DFT results

Compound & Symmetry & Method & Density ρ [g/cm^3] & E_hull (compound itself excluded from the hull) [meV/atom] \\
\hline
SrEr2Te4 (strontium erbium telluride) & R-3m & r2SCAN+rVV10 & 6.42 & 71 \\